Computed values

Compound	Symmetry	System	Functional	D(E) averaged from about 0.2 eV below to about 0.2 eV above E_F [states/eV per atom]
rock-salt HfN	Fm-3m	(001) surface, 11.3 Å film	LDA (VWN)	0.321